Calculated properties

formula	space group	case	theory	result
Ca3SeS2	P-3m1	lanthanum-on-calcium substitution, Wyckoff 2d, x = 1/3, y = 2/3, z = 0.33, chemical potentials most favourable to this defect	r²SCAN with HSE06 band edges	defect formation energy at the valence band maximum (q = +1) -2.23 eV; defect formation energy at the valence band maximum (q = 0) 0.83 eV
Ag2InGaTe4	I-4	F on Te's site	r²SCAN+rVV10 with HSE06 band edges	zero-phonon line for hole capture in charge state 0 0.75 eV; lattice relaxation energy for hole capture by the 0 charge state 0.52 eV; average phonon energy for hole capture in charge state 0 14 meV; lower limit on the Huang–Rhys factor for hole capture by a center of charge 0 36.3; classical hole capture barrier from the configuration coordinate diagram (initial charge 0) 0.02 eV